Simulation summary

formula & space group & system & functional & remark & net moment [μB/atom] & observed \\
\hline
Co2PdSiO4 & Fmm2 & (001) biaxial strain, ε = -3% & r2SCAN & - & 0.8 & - \\
Ca2SmIr & Cmcm & - & PBEsol & - & 1.5 & - \\
MnZnF4 & Pnc2 & - & HSE06 & not the ground state & 0.8 & - \\
CsTmS2 & R-3m & (0001) biaxial strain, ε = -1% & r2SCAN & - & 0.5 & - \\
V2Zr3S3Se7 & P3m1 & - & rev-vdW-DF2 & - & 0.1 & - \\
LuCu2O4 & I41/a & under uniaxial strain of -2% in the [001] direction & PBEsol & - & 0.1 & - \\
TaMnNi5Rh & Pmmm & under uniaxial strain of -0.8% in the [010] direction & PBEsol & - & 0.5 & - \\
Co3PtCu & R3m & external pressure of 10 GPa & PBEsol & - & 1.0 & - \\
Co2NiCu3Sn2 & Pm & - & PBEsol & - & 0.2 & - \\
H8Mn3P2O12 & P21/c & - & TPSSh & not the ground state & 0.6 & - \\
CoPd2 & Immm & - & PBEsol & - & 0.9 & - \\
CrCo2Ge & P4/mmm & (110) biaxial strain, ε = -1.6% & OFR2 & - & 1.0 & - \\
RhNi6Cu & P4/mmm & - & PBEsol & - & 0.5 & - \\
NaAgMnTe2 & Cm & external pressure of 1.5 GPa & LDA & - & 0.0 & - \\
Nb3NiO8 & Cm & - & rev-vdW-DF2+U & - & 0.2 & - \\
Fe7Ni3 & C2/m & - & LDA & - & 1.5 & Fe0.7Ni0.3 (alloy, fcc, Fm-3m): saturation moment per atom = 1.16 μB (powder, 5 K, 5 μm single-crystal particles, magnetization curve extrapolation) \\
Rh4NiCu & P3m1 & - & WC & - & 0.3 & - \\
BaSmGe2 & Cmcm & - & HSE12s & - & 1.5 & - \\
U2NiZnSn2 & P-6m2 & - & AM05 & - & 0.8 & - \\
Fe2CoNi5 & Pmmm & under uniaxial strain of -2.4% in the [001] direction & PBEsol & - & 1.3 & - \\
Y2CoNi & P4/mmm & - & r2SCAN & - & 0.2 & - \\
CuBa2Fe2N3 & C2/c & - & PBEsol & - & 0.0 & - \\
TiMn2Se6 & P-3m1 & external pressure of 4 GPa & HSE06 & - & 0.7 & - \\
Fe7InN2 & P4/mmm & - & LDA & - & 1.2 & - \\